Simulation summary

Compound	Symmetry	Theory	Result
Ba6AsSe2Br3	#12	r2SCAN+rVV10	average Bader volume per Ba atom 30.0 Å^3; average Bader volume per As atom 45.7 Å^3; average Bader volume per Se atom 42.2 Å^3; average Bader volume per Br atom 41.0 Å^3
rubidium cobalt chloride Rb3Co2Cl8	#166	r2SCAN+U+rVV10	average Bader volume per Rb atom 28.3 Å^3; average Bader volume per Co atom 11.8 Å^3; average Bader volume per Cl atom 33.6 Å^3
NbPt12Zn3	P4/mmm	r2SCAN	average Bader volume per Nb atom 11.2 Å^3; average Bader volume per Pt atom 16.6 Å^3; average Bader volume per Zn atom 9.9 Å^3
cobalt niobium telluride CoNbTe5	#63	r2SCAN+rVV10	average Bader volume per Co atom 12.0 Å^3; average Bader volume per Nb atom 14.6 Å^3; average Bader volume per Te atom 31.1 Å^3
C14H19N2O2	#9	r2SCAN+rVV10	average Bader volume per C atom 9.3 Å^3; average Bader volume per H atom 6.7 Å^3; average Bader volume per O atom 16.8 Å^3; average Bader volume per N atom 11.3 Å^3
calcium palladium arsenide CaPdAs	#62	r2SCAN	average Bader volume per Ca atom 13.2 Å^3; average Bader volume per Pd atom 21.8 Å^3; average Bader volume per As atom 24.0 Å^3
rhodium tin germanide Rh5SnGe	#123	r2SCAN	average Bader volume per Rh atom 16.2 Å^3; average Bader volume per Sn atom 14.2 Å^3; average Bader volume per Ge atom 12.0 Å^3
TaRb2Po3O12	#166	r2SCAN	average Bader volume per Rb atom 30.7 Å^3; average Bader volume per Ta atom 9.0 Å^3; average Bader volume per Po atom 12.3 Å^3; average Bader volume per O atom 16.5 Å^3